Calculated properties

HfO2 (Pca21), Si on Hf's site next to Y on Hf's site, charge 0, spin 1/2, about C1 symmetry, nucleus: Si with 4 O at 1.67 to 1.71 Å, part of the defect, 2.77 Å from the atom with the most spin
functional: HSE06
remark: a lower, rearranged state exists; the electron may be partly the host's own
spin density integrated over the atom's Voronoi cell: -0.002 electrons
p contribution to the site's PAW-sphere spin magnetisation: -0.001 electrons
N_d↑ − N_d↓ in the atom's PAW sphere: -0.001 electrons

sapphire (Al2O3), chromium substituting for aluminum, charge -1, spin 2, about C1 symmetry, nucleus: Cr with 6 O at 1.97 to 2.20 Å, part of the defect and with the most spin
functional: PBEsol on HSE06 geometries
spin density integrated over the atom's Voronoi cell: 3.547 electrons

4H-SiC, complex formed by phosphorus substituting for silicon and vanadium substituting for silicon, 4H polytype, charge 0, spin 1, on the quasi-cubic site of Si and the quasi-cubic site of Si, about C1 symmetry, nucleus: P with 4 C at 1.76 to 1.83 Å, part of the defect, 3.11 Å from the atom with the most spin
functional: r²SCAN on HSE06 geometries
spin density integrated over the atom's Voronoi cell: 0.015 electrons

Si, gold–tin defect pair (Au_{Si}–Sn_{Si}), charge 0, spin 1/2, about Cs symmetry, nucleus: Si with 4 Si at 2.35 to 2.37 Å, 2.36 Å from the atom with the most spin, mean of 2 alike
functional: PBEsol on HSE06 geometries
spin density integrated over the atom's Voronoi cell: 0.036 electrons